Simulation summary

[HSE06@PBE] GeSiN2O (Cm, monoclinic), (001) plane strained biaxially by -0.5%: theoretical smallest direct gap = 5.211 eV
[DFT (LDA)] Na2HgO2 (I4/mmm, tetragonal), [100]–[001] shear strain: +3.6%: theoretical smallest direct gap = 1.752 eV
[DFT-HSE06] Mg3SeTe2 (I-4m2, tetragonal): theoretical smallest direct gap = 3.038 eV
[DFT-PBE] Ba2CaWS6 (I4/m, tetragonal): theoretical smallest direct gap = 0.460 eV
[PBE0@PBE] GeBi2Sb2Te7 (P3m1) (remark: doubtful: the step to a band edge, which was taken from another method's bands, may not hold here): theoretical smallest direct gap = 0.910 eV
[DFT-HSE06] AlIn3Sb2P2 (Cmm2, orthorhombic), external pressure of 3 GPa: theoretical smallest direct gap = 0.917 eV
[DFT (LDA)] AlB3N4 (Imm2, orthorhombic), external pressure of 1.5 GPa: theoretical smallest direct gap = 2.819 eV
[DFT-PBE] LiLaW2Se8 (I-4, tetragonal): theoretical smallest direct gap = 0.430 eV
[HSE06@PBE] Ge2OF5 (C2/m, monoclinic): theoretical smallest direct gap = 5.418 eV
[HSE06@PBE] BaAu2O4 (I41/a, tetragonal): theoretical smallest direct gap = 3.085 eV
[HSEsol] SnMgO2 (P4/nmm): theoretical smallest direct gap = 3.285 eV
[DFT-r2SCAN] GeBi2Te4 (R3m, rhombohedral), in the GeIn2Te4 lattice: theoretical smallest direct gap = 0.205 eV; vs observed: unstrained GeBi2Te4 (trigonal, R-3m): band gap 0.19 eV
[DFT-PBEsol] cubic RbNbO3: theoretical smallest direct gap = 1.948 eV
[DFT-PBEsol] TaNbN2 (Imm2, orthorhombic): theoretical smallest direct gap = 0.639 eV
[GW (G0W0@PBE)] Mo2SeTe3 (P3m1, trigonal), +2% uniaxial strain parallel to [11-20]: theoretical smallest direct gap = 1.124 eV
[DFT-PBEsol] Na2CuCl3 (P-3m1, trigonal): theoretical smallest direct gap = 1.653 eV
[DFT-HSE06] In2GaAlAs4 (P3m1): theoretical smallest direct gap = 0.730 eV
[PBE0] NaKHgTe2 (P-4m2), on the lattice of NaAgHgTe2: theoretical smallest direct gap = 1.873 eV
[rev-vdW-DF2] SnS, sheet: theoretical smallest direct gap = 1.695 eV
[DFT-PBE] Zn3SeTe2 (Imm2, orthorhombic): theoretical smallest direct gap = 1.090 eV
[DFT-r2SCAN] SnGeSb4Se8 (Cm, monoclinic), +1.5% uniaxial strain parallel to [100]: theoretical smallest direct gap = 0.294 eV
[DFT-PBEsol] rutile NiF2 (P42/mnm, tetragonal) (remark: doubtful): theoretical smallest direct gap = 1.141 eV; vs observed: band gap 9.0 eV
[PBE0] Sr2LaTaO6 (R-3, rhombohedral): theoretical smallest direct gap = 6.206 eV
[DFT-HSE06] SiGe (Cm) (remark: doubtful: the step to a band edge, which was taken from another method's bands, may not hold here): theoretical smallest direct gap = 0.911 eV